With DFT-r2SCAN, we obtain for LaBiO2Cl2 [P4mm] a basal-plane hole effective mass of 1.3 m_0 and a hole eff. mass (c direction) of 22 m_0.
With r2SCAN+rVV10, we obtain for Tl4Ce3InS8 [R-3m] a mean atomic volume of 27.1 Å³ per atom.
With DFT-r2SCAN, we obtain for Sr2Ir4SbAs3 [P-4m2] a volume-normalized absorption cross section of a small nanosphere in water (400–700 nm) of 22 μm²/μm³ and a volume-normalized absorption cross section of a small nanosphere in water (700–1350 nm) of 6.0 μm²/μm³.
Calculations on Pd12ZnBi3 [P4/mmm] with DFT-r2SCAN yield a principal component of the electric field gradient at the zinc site of 0.76 ×10²¹ V/m², a ηQ(Zn) of 0.00, a Zn quadrupolar coupling constant CQ (absolute value) of 2.25 MHz and a highest nuclear quadrupole resonance frequency of zinc of 0.675 MHz.
With DFT-r2SCAN, we obtain for TiCoPd2 [P4/mmm] a mean atomic volume of 13.8 Å³ per atom.
With DFT-r2SCAN, we obtain for KLiMnS2 [I-4m2] an E above hull of 0.0 meV atom⁻¹, an E_coh per atom of 3.70 eV atom⁻¹ and a calculated density of 2.57 g/cc.
Calculations on Sr5Ga2Sb [I4/mcm] with DFT-r2SCAN yield a computed band gap including spin-orbit coupling of 0.00 eV.
With DFT-r2SCAN, we obtain for KAlSiO4 [P31c] an occupation n_2p per O atom of 5.2 and an occupied O 2p band centre relative to the VBM of -2.36 eV.